| Crystal | Space group | Case | Method | Remark | Surface energy per unit area [J m-2] |
|---|---|---|---|---|---|
| Sr₂₆Zn₁₂HfO₄₀ (101̄) surface | No. 8 | - | DFT-r2SCAN | - | 0.8 |
| Cd₁₅Be₄InS₂₀ (11̄1) surface | No. 1 | - | DFT-r2SCAN | - | 0.6 |
| Mg₂TiO₄ (201) surface | No. 62 | - | DFT-r2SCAN | - | 1.3 |
| Dy2O2S | P63/mmc | (10-10) surface | DFT-r2SCAN | - | 1.0 |
| Ni2Zn2Ge | P-3m1 | (11-20) surface, no spin | DFT-r2SCAN | - | 1.4 |
| Mn2Co3Ni | Cmmm | (110) surface | DFT-r2SCAN | - | 2.3 |
| InBF₄ (100) surface | No. 62 | - | r2SCAN+rVV10 | - | 0.2 |
| CuGa2O4 | P21/m | (11-1) surface | r2SCAN+U+rVV10 | - | 1.5 |
| Hf3GeN | Cmcm | (131) surface | DFT-r2SCAN | - | 2.0 |
| W₂AlSi₃ (101) surface | No. 99 | - | DFT-r2SCAN | - | 2.5 |
| HfO₂ (001) surface | No. 12 | - | DFT-r2SCAN | - | 0.8 |
| LiSrBiMoO6 | P21 | (100) surface | DFT-r2SCAN | - | 0.5 |
| Sm₃Ru₄Ge₁₃ (110) surface | No. 223 | alternative termination | DFT-r2SCAN | - | 1.2 |
| Ga₂₈As₆P₂₁N (145̄0) surface | No. 146 | - | DFT-r2SCAN | - | 0.9 |
| Hf₇N (112̄1) surface | No. 194 | - | DFT-PBEsol | - | 2.1 |
| LaRu2SnN | Cmcm | (110) surface | DFT-r2SCAN | - | 1.4 |
| Li2Ta5Os3Ir3Al2Sn3 | C2 | (31-2) surface | DFT-r2SCAN | may be polar | 2.2 |
| HgCd3Te8 | R-3 | (10-11) surface | r2SCAN+rVV10 | - | 0.3 |
| HfZrO₄ (100) surface | No. 115 | - | r2SCAN+rVV10 | - | 1.8 |
| Si₃₉C₄₁ (100) surface | No. 6 | - | DFT-r2SCAN | may be polar | 3.1 |
| HfGa₂Al (202̄1) surface | No. 164 | - | DFT-r2SCAN | - | 0.8 |
| Sc3AlN2 | P63/mmc | (10-11) surface | DFT-r2SCAN | - | 1.6 |
| CaPt₂Sn₃ (111) surface | No. 224 | - | DFT-PBEsol | - | 0.8 |
| BaCuScS₃ (130) surface | No. 63 | - | DFT-r2SCAN | - | 0.5 |
| YGa8Al7As16 | I-42m | (211) surface | DFT-r2SCAN | may be polar | 1.0 |
| Sm₂IrB₃ (101̄2) surface | No. 191 | - | DFT-r2SCAN | - | 1.4 |
| TlTaO3 | Fd-3m | (111) surface | DFT-r2SCAN | may be polar | 1.1 |
| Zn₄GaAl₅Se₁₂ (11̄0) surface | No. 1 | - | DFT-r2SCAN | - | 0.4 |
| ScAlZr₂N₂ (101̄1) surface | No. 194 | - | DFT-r2SCAN | - | 1.7 |
| Mo₃Sb₂O₁₂ (010) surface | No. 60 | - | DFT-r2SCAN | - | 0.1 |
| BeGaAlSiN₄ (010) surface | No. 7 | - | DFT-r2SCAN | - | 1.8 |
| FeTi₂N₃ (110) surface | No. 11 | - | DFT-r2SCAN | - | 1.3 |